Computed values

## HfTeSe (P3m1)
HSE06 with spin-orbit coupling results
decrease in the HSE06 bandgap on including SOC: 0.29 eV

## Bi8Se3 (R-3m)
HSE06 with spin-orbit coupling results
decrease in the HSE06 bandgap on including SOC: 0.00 eV

## B2 cadmium monoxide
HSE06 with spin-orbit coupling results
decrease in the HSE06 bandgap on including SOC: 0.00 eV

## BaPd2Bi2 (P21/m)
HSE06 with spin-orbit coupling results
decrease in the HSE06 bandgap on including SOC: 0.00 eV

## Pd2SrAs2 (I4/mmm)
HSE06 with spin-orbit coupling results
decrease in the HSE06 bandgap on including SOC: 0.00 eV

## Bi2Au (Pa-3)
HSE06 with spin-orbit coupling results
decrease in the HSE06 bandgap on including SOC: 0.00 eV

## Sr3B2N4 (Pm-3m)
HSE06 with spin-orbit coupling results
decrease in the HSE06 bandgap on including SOC: 0.01 eV

## InTaS2 (P-6m2)
HSE06 with spin-orbit coupling results
decrease in the HSE06 bandgap on including SOC: 0.00 eV

## AuAgTe4 (P2/c)
HSE06 with spin-orbit coupling results
decrease in the HSE06 bandgap on including SOC: 0.00 eV

## LuBiO2 (R-3m)
HSE06 with spin-orbit coupling results
decrease in the HSE06 bandgap on including SOC: 0.00 eV

## Bi2Pd3S2 (I2_13)
HSE06 with spin-orbit coupling results
decrease in the HSE06 bandgap on including SOC: 0.00 eV

## BiIn7Rb2 (P-4m2)
HSE06 with spin-orbit coupling results
decrease in the HSE06 bandgap on including SOC: 0.00 eV

## BiInS2 (P21/m)
HSE06 with spin-orbit coupling results
decrease in the HSE06 bandgap on including SOC: 0.20 eV

## BiSb2 (P-3m1)
HSE06 with spin-orbit coupling results
decrease in the HSE06 bandgap on including SOC: 0.00 eV

## TlPd2Te (Pmma)
HSE06 with spin-orbit coupling results
decrease in the HSE06 bandgap on including SOC: 0.00 eV

## Ga16AsN15 (Im-3m)
HSE06 with spin-orbit coupling results
decrease in the HSE06 bandgap on including SOC: 0.04 eV

## Bi3SeS3 (P21/m)
HSE06 with spin-orbit coupling results
decrease in the HSE06 bandgap on including SOC: 0.00 eV

## BiAs3 (R-3m)
HSE06 with spin-orbit coupling results
decrease in the HSE06 bandgap on including SOC: 0.00 eV